Task: estimate the r²SCAN+rVV10 result for Ta₁₀VMo (space group C2/m).
Answer: DOS within ~0.4 eV of EF 1.198 states/eV per atom

Q: What does rVV10 give for TaMn₃S₈ (space group R3̄m)?
A: The DOS within ~0.4 eV of EF is 0.400 states/eV per atom, the DOS spin polarization near EF is -61.08 %, the Hill shear modulus is 20.15 GPa, the Young's modulus E in the Hill approximation is 52.00 GPa, the C11 is 129.4 GPa and the C12 is 28.63 GPa.

Task: estimate the optB88-vdW result for Ba₂In₂AgAuSe₂Te₄ (space group Amm2).
Answer: DOS within ~0.4 eV of EF 0.225 states/eV per atom

Task: estimate the MGGAC result for Fe₂NiB₂ (space group P2/m).
Answer: DOS within ~0.4 eV of EF 0.610 states/eV per atom, DOS spin polarization near EF -44.90 % and maximum site-projected spin moment 2.560 μB

Q: What does rVV10 give for ordered TiS₀.₅Se₁.₅ (space group C2/m)?
A: The DOS within ~0.4 eV of EF is 0.371 states/eV per atom.

Task: estimate the optB88-vdW result for Sn₃Se₄ (space group Pbam).
Answer: DOS within ~0.4 eV of EF 0.158 states/eV per atom

Q: What does LDA (VWN) give for Ag₂Au₂Al (space group C2/m)?
A: The DOS within ~0.4 eV of EF is 0.266 states/eV per atom.

Q: What does HSE06 give for Al₃N₂As (space group P6₃mc)?
A: The DOS within ~0.4 eV of EF is 0.064 states/eV per atom.

Q: What does rev-vdW-DF2 give for PtPbSe (space group Pca2₁) (on the lattice of PtSnSe)?
A: The DOS within ~0.4 eV of EF is 0.186 states/eV per atom.

Task: estimate the optB88-vdW result for Hf₂Ge (space group I4/mcm).
Answer: DOS within ~0.4 eV of EF 0.409 states/eV per atom

Task: estimate the LDA result for Hf₂TaV₃C₄ (space group C2).
Answer: DOS within ~0.4 eV of EF 0.382 states/eV per atom

Q: What does r²SCAN give for Sn₂Cd₄SeTe₅ (space group P3m1) (on the lattice of Sn2Ge4SeTe5) (remark: doubtful)?
A: The DOS within ~0.4 eV of EF is 0.207 states/eV per atom.

Task: estimate the r²SCAN+SOC result for Fe2CoIr6 (space group P-31m).
Answer: DOS within ~0.4 eV of EF 0.892 states/eV per atom, maximum site-projected spin moment 3.072 μB and maximum absolute local orbital moment 0.095 μB

Q: What does LDA give for PdNb2S4TeSe (space group Cm)?
A: The DOS within ~0.4 eV of EF is 0.198 states/eV per atom.

Task: estimate the r²SCAN+SOC result for ordered W₀.₄Mo₀.₆ (space group Fmmm).
Answer: DOS within ~0.4 eV of EF 0.505 states/eV per atom

Task: estimate the PBEsol result for TaNiCo₃Cu (space group R3m).
Answer: DOS within ~0.4 eV of EF 1.202 states/eV per atom, DOS spin polarization near EF -48.93 %, Hill shear modulus 104.2 GPa, Young's modulus E in the Hill approximation 272.3 GPa, maximum zone-centre vibrational frequency of the computational cell 439.9 1/cm and maximum site-projected spin moment 1.019 μB

Q: What does TPSS give for NbPtS₃Se (space group Pm)?
A: The DOS within ~0.4 eV of EF is 0.416 states/eV per atom.

Task: estimate the PBEsol result for WAlSe₄ (space group Cmmm).
Answer: DOS within ~0.4 eV of EF 0.619 states/eV per atom and maximum zone-centre vibrational frequency of the computational cell 351.8 1/cm

Task: estimate the HSE06 result for Ga₂AlNAs₂ (space group Cm).
Answer: DOS within ~0.4 eV of EF 0.054 states/eV per atom

Q: What does r²SCAN give for ordered Zr₀.₅Ti₁.₅N (space group Imma) (at 8 GPa)?
A: The DOS within ~0.4 eV of EF is 0.470 states/eV per atom.

Q: What does SCAN+rVV10 give for SnGe₅P₆ (space group Cm) (at 3 GPa)?
A: The DOS within ~0.4 eV of EF is 0.077 states/eV per atom.

Q: What does mBEEF give for CdIr3 (space group Imm2)?
A: The DOS within ~0.4 eV of EF is 0.684 states/eV per atom.

Q: What does LDA give for SnPt₄S₃Se₇ (space group P3m1) (remark: doubtful: it relaxed to a cell whose proportions differ from the given one's by over 8%)?
A: The DOS within ~0.4 eV of EF is 0.266 states/eV per atom.

Task: estimate the LDA (VWN) result for Cd₅Sn₃Se₈ (space group R3̄m).
Answer: DOS within ~0.4 eV of EF 0.159 states/eV per atom